Simulation summary

The (11-20) facet of ordered CdS0.5Te0.5 (space group R3m, No. 160) (4.4 Å film) was studied in DFT-LDA, where its surface energy equals 0.31 J/m².
Within r2SCAN meta-GGA, the (001) facet of Ta2NbSi6 (space group C222, No. 21) (6.6 Å film) is found to have a surface energy of 2.52 J/m².
The (100) facet of melilite-type La2Si3N4O3 (3.9 Å film) was studied in DFT (PBEsol), where its surface energy equals 1.61 J/m².
The (11-20) facet of Cd3SSe2 (space group P-3m1, No. 164) (7.9 Å film) was studied in DFT (PBEsol), where its surface energy equals 0.54 J/m².
The (001) facet of BaSi (space group Cmcm, No. 63) (8.2 Å film) was studied in DFT (PBEsol), where its surface energy equals 0.66 J/m².
Within DFT (PBE), the (001) facet of RuNiGeSi (space group P21, No. 4) (9.4 Å film) (remark: doubtful: it includes the strain energy of another functional's geometry) is found to have a surface energy of 1.64 J/m².
Within MACE-MPA-0 (machine-learned potential), the (100) surface of In2GaTe3 (space group Immm) (6.5 Å film) is found to have a surface energy of 0.30 J/m².
The (010) facet of Hf3Zr3SiC2N3 (space group Cm, No. 8) (5.0 Å film) was studied in PET-OMAD-S (machine-learned potential), where its surface energy equals 3.40 J/m².
Within MEAM (force field), the (11-20) surface of CoFe (space group P-6m2) (6.2 Å film) is found to have a surface energy of 2.31 J/m².
Within rSCAN, the (11-20) surface of InAlSb2 (space group P3m1) (6.7 Å film) (remark: doubtful: it includes the strain energy of another functional's geometry) is found to have a surface energy of 0.48 J/m².
The (110) facet of cubic GaN (8.0 Å film) was studied in r2SCAN meta-GGA (remark: doubtful: it includes the strain energy of another functional's geometry), where its surface energy equals 1.99 J/m².
Within PET-MAD-S 1.6 (machine-learned potential), the (110) facet of WGeSi (space group I4mm, No. 107) (7.0 Å film) is found to have a surface energy of 1.82 J/m².
The (11-20) facet of Cs2HF (space group R-3m, No. 166) (6.5 Å film) was studied in DFT (PBEsol), where its surface energy equals 0.25 J/m².
Within DFT (PBE), the (001) facet of rocksalt LaSb (space group Fm-3m, No. 225) (16.1 Å film) is found to have a surface energy of 0.49 J/m².
The (010) surface of BaGa2As2 (space group P21/c) (9.9 Å film) was studied in PET-MAD-S 1.6 (machine-learned potential), where its surface energy equals 0.77 J/m².
Within DFT-LDA, the (11-20) surface of CuPt-ordered GaAlAs2 (space group R3m) (6.0 Å film) (remark: doubtful: it includes the strain energy of another functional's geometry) is found to have a surface energy of 0.92 J/m².